Computed values

ordered YGa0.5Sc0.5N2 [P3m1, no. 156] (under 3 GPa) was studied in SevenNet-0 (machine-learned potential), where its volume equals 15.1 Å³/atom.
CdAu2Y [Fm-3m, no. 225] was studied in AM05, where its density of states within about 0.2 eV of the Fermi level equals 0.521 states/eV per atom and its mean Fermi velocity equals 7.316 10⁵ m/s.
RuMoCN [P-6m2] (at 6 GPa) was studied in DFT-LDA, where its density of states within about 0.2 eV of the Fermi level equals 0.664 states/eV per atom.
Ge2SiC [P3m1, no. 156] was studied in GFN1-xTB (tight binding), where its volume equals 18.2 Å³/atom.
ordered ZnS0.4Se0.4Te0.2 [I-4m2, no. 119] was studied in PBE+D3(BJ), where its formation energy equals -0.71 eV/atom.
CaZnPI [R3m] was studied in PET-MAD-S 1.6+D3(BJ) (machine-learned potential) (remark: doubtful: it relaxed to a cell whose proportions differ from the given one's by over 8%), where its bulk modulus equals 34 GPa.
CdBeNF [P3m1, no. 156] (under 5 GPa) was studied in CHGNet 0.3.0 (machine-learned potential), where its volume equals 13.7 Å³/atom.
AlVS4 [P-6m2] was studied in PBE+D3(BJ), where its density equals 3.371 g/cm³, its mean distance to the nearest neighbour equals 2.372 Å, its lattice constant a equals 3.266 Å, its lattice constant c equals 10.99 Å and its mean distance from the Al site to its 6 nearest neighbours equals 2.377 Å.